First-principles data

r2SCAN on HSE06 geometries predicts that the niobium-vacancy pair (Nb_Hf–V_O) in monoclinic HfO2 (charge -1, spin 1, on the O site with 4 Hf at a mean 2.20 Å, about C1 symmetry, nucleus: Hf with 6 O at 2.07 to 2.20 Å, 3.27 Å from the atom with the most spin) has a site spin magnetisation (Voronoi-cell integration) of 0.047 electrons.
DD-PBE0 on HSE06 geometries predicts that a tantalum-for-silicon substitution (Ta_Si) in 4H-SiC (4H polytype, charge 0, spin 1/2, on the quasi-cubic site of Si, about C1 symmetry, nucleus: Si with 4 C at 1.87 to 1.91 Å, 2.99 Å from the atom with the most spin) (remark: not fully relaxed) has a site spin magnetisation (Voronoi-cell integration) of 0.019 electrons.